Compound; Symmetry; System; Method; Remark; ¹³⁹La Fermi contact hyperfine coupling [MHz]; Axial component T of the ¹³⁹La A-tensor (A∥ = a_iso + 2T) [MHz]
hexagonal lanthanum sesquioxide; P-3m1; H_i–O_i complex, charge 0, spin 1/2, about Cs symmetry, nucleus: La with 7 O at 2.30 to 3.00 Å and 1 H at 2.70 Å, 2.54 Å from the atom with the most spin, mean of 2 alike; HSE06; "this charge is never the stable one; the isotropic part lacks core polarization"; -24.8; -0.87